DFT results

* Zr4InGeN2 in P-6m2: r²SCAN+SOC mean density of states in a window of roughly ±0.4 eV centred on E_F 0.421 states/eV per atom
* zirconium monosilicide in C2/c: HSE06 mean density of states in a window of roughly ±0.4 eV centred on E_F 0.257 states/eV per atom
* Hf2Al5Ga in C222: BEEF-vdW mean density of states in a window of roughly ±0.4 eV centred on E_F 0.346 states/eV per atom, energy relative to the composition-weighted average of HfGa3 and HfAl3 in their I4/mmm forms 7.974 meV/atom
* Ba3Pd2Ag7 in C2/m, neutral Pd-on-Ag antisite (6-fold site), 36-atom cell: HSE06 mean density of states in a window of roughly ±0.4 eV centred on E_F 0.385 states/eV per atom
* TaWMo3S10 in Cm: HSE12s mean density of states in a window of roughly ±0.4 eV centred on E_F 0.180 states/eV per atom
* ScRhPtZn in F-43m, neutral platinum-site vacancy, 32-atom cell: r2SCAN (remark: doubtful) mean density of states in a window of roughly ±0.4 eV centred on E_F 0.398 states/eV per atom
* Ta3NbRu5Co in Cm: GAM mean density of states in a window of roughly ±0.4 eV centred on E_F 0.620 states/eV per atom
* Co2Pd3Ni3 in Cm: HISS (remark: doubtful: the cells may be in different spin or electronic states, so their differences needn't come from the stated change) mean density of states in a window of roughly ±0.4 eV centred on E_F 0.250 states/eV per atom, spin polarization around the Fermi energy -16.69 %, maximum local spin moment 2.245 μ_B